DFT results

Au2Ag2Mg3 (C2/m, No. 12) by r²SCAN -> average Mg Bader charge 1.58 e, average Ag Bader charge -0.69 e, average Au Bader charge -1.69 e